Compound	Space group	System	Method	Result
Hg2Zn3Se5	Cm	neutral Se-on-Hg antisite (site 2 of 2), 30-atom cell	r2SCAN meta-GGA	computed largest energy gap near the Fermi level 0.877 eV; computed E$_{gap}$ (HOMO-LUMO) 0.877 eV
Zr$_{2}$TiNbN$_{4}$	P-6m2, #187	-	r2SCAN meta-GGA	computed band gap 0.00 eV